Calculated properties

Calculations on an Ag substitutional on Si in 4H-SiC (4H polytype, charge -1, spin 1, on the hexagonal site of Si, about C3v symmetry, nucleus: Si with 4 C at 1.84 to 1.90 Å, 1.84 Å from the atom with the most spin, mean of 6 alike) with DD-PBE0 on HSE06 geometries (remark: the isotropic part lacks core polarization) yield an isotropic part of the ²⁹Si hyperfine tensor of 6.91 MHz and an anisotropic HF interaction constant b for ²⁹Si (defined by A∥ = a + 2b) of -0.35 MHz.

Calculations on a complex of a Si substitutional on Hf and a La substitutional on Hf in ordered Hf0.5Zr0.5O2 in Pc, #7 (polar orthorhombic phase, Hf and Zr in alternate (001) planes, charge 0, spin 1/2, about C1 symmetry, nucleus: Si with 4 O at 1.66 to 1.69 Å, part of the defect, 3.0 Å from the atom with the most spin) with PBEsol on HSE06 geometries (remark: a lower, rearranged state exists; the isotropic part lacks core polarization) yield an isotropic part of the ²⁹Si hyperfine tensor of 11.6 MHz and an anisotropic HF interaction constant b for ²⁹Si (defined by A∥ = a + 2b) of -0.47 MHz.

With DD-PBE0 on HSE06 geometries, we obtain for a complex of substitutional Se and substitutional Au in diamond cubic Si (charge +1, spin 1, about C3v symmetry, nucleus: Si with 4 Si at 2.33 to 2.36 Å, 3.74 Å from the atom with the most spin, mean of 3 alike) (remark: the ground state is unsure; the isotropic part lacks core polarization) an isotropic part of the ²⁹Si hyperfine tensor of 2.63 MHz and an anisotropic HF interaction constant b for ²⁹Si (defined by A∥ = a + 2b) of -0.50 MHz.

With PBEsol on HSE06 geometries, we obtain for a complex of a Si substitutional on Zr and a Ga substitutional on Zr in m-ZrO2 (charge 0, spin 1/2, about C1 symmetry, nucleus: Si with 4 O at 1.64 to 1.66 Å, part of the defect, 2.88 Å from the atom with the most spin) (remark: a lower, rearranged state exists; the isotropic part lacks core polarization) an isotropic part of the ²⁹Si hyperfine tensor of 16.9 MHz and an anisotropic HF interaction constant b for ²⁹Si (defined by A∥ = a + 2b) of -0.60 MHz.